Simulation summary

Crystal  Case  Theory  Remark  Result
InGaSSe₂  2D sheet, bilayer, 180° twist, Se on top of In  HSE06+D3(BJ)  doubtful: the run may have ended in a false, metastable or unconverged electronic or spin state  computed smallest direct gap 0.323 eV
Pb2Bi2S5  sheet, two layers, turned 180°, S over S  r²SCAN+rVV10  -  computed smallest direct gap 1.183 eV
scandium selenide Sc₂Se₃  2D sheet, untwisted bilayer, Se over a subsurface Se site of the other layer  r²SCAN+D3(BJ)  -  computed smallest direct gap 2.254 eV
SrH₂S₂  2D sheet, bilayer, 180° twist, H on top of S  HSE12s  -  computed smallest direct gap 4.871 eV
CaTlSCl  sheet, two layers, turned 180°, Tl over S  HSE12s  -  computed smallest direct gap 1.780 eV
Po₂Bi₂S  2D sheet, bilayer, parallel stacking, Po over Bi  r²SCAN+D4  -  computed smallest direct gap 0.822 eV
PbZnSeTe  2D sheet, bilayer, 180° twist, Se on top of Te  HSE06+D3  -  computed smallest direct gap 1.702 eV; binding energy of the two layers 0.127 J/m²
PbAt2  sheet, two layers, parallel, At over a deeper At  HISS+SOC  -  computed smallest direct gap 1.158 eV
GeP  2D sheet, bilayer, 180° twist, P on top of Ge  HISS  -  computed smallest direct gap 2.848 eV
BSe  2D sheet, bilayer, parallel stacking, Se over B  N12-SX  -  computed smallest direct gap 4.046 eV
Ca2In2S5  sheet  LDA  -  computed smallest direct gap 0.685 eV
LuOBr  2D sheet, bilayer, parallel stacking, Br over Lu  HSE06+D3  -  computed smallest direct gap 5.226 eV; binding energy of the two layers 0.181 J/m²
MgSnSi₂O₆  2D sheet  HSE06+D3  -  computed smallest direct gap 4.844 eV
HfSSe  2D sheet  PBE0@PBE  -  computed smallest direct gap 3.320 eV
tin zinc sulfide SnZnS₂  2D sheet  HISS  -  computed smallest direct gap 2.169 eV
In₂SeS  2D sheet, bilayer, 180° twist, S on top of Se  r²SCAN+rVV10  -  computed smallest direct gap 1.793 eV
SnAt₂  2D sheet, bilayer, 180° twist, At on top of Sn  LDA  -  computed smallest direct gap 1.423 eV
zinc tin oxide ZnSnO₃  2D sheet, bilayer, parallel stacking, O over Zn  HSE06+D3(BJ)  -  computed smallest direct gap 0.273 eV
tin mercury selenide SnHgSe₂  2D sheet, bilayer, parallel stacking, Se over Sn  HSE06+D3(BJ)  -  computed smallest direct gap 0.367 eV
magnesium gallium sulfide Mg₂Ga₂S₅  2D sheet, two monolayers stacked with a 180° twist, sulfur above sulfur  HSE06+D3  -  computed smallest direct gap 2.488 eV; binding energy of the two layers 0.146 J/m²
NbS₂H  2D sheet, two monolayers stacked with a 180° twist, sulfur above sulfur  r²SCAN+rVV10  -  computed smallest direct gap 2.812 eV
SiP  2D sheet, bilayer, 180° twist, P on top of Si  HSEsol  -  computed smallest direct gap 2.672 eV
gallium selenide GaSe  2D sheet, parallel-stacked bilayer, Se on top of Se  rev-vdW-DF2  -  computed smallest direct gap 1.468 eV
Te₂Se  2D sheet, two monolayers stacked with a 180° twist, tellurium above tellurium  LDA  -  computed smallest direct gap 0.702 eV